Within r2SCAN meta-GGA, ZrWFe2 (space group P4/mmm) is found to have an electronic DOS in a window of about ±0.2 eV centered on the Fermi energy of 0.798 states/eV per atom, an average vF of 3.015 10⁵ m/s, a spin polarization near the Fermi level of 23.06 % and a maximum local spin moment of 1.807 μ_B.
Within WC, Ta₄SbC₂As (space group P6̄m2, no. 187) is found to have an electronic DOS in a window of about ±0.2 eV centered on the Fermi energy of 0.403 states/eV per atom.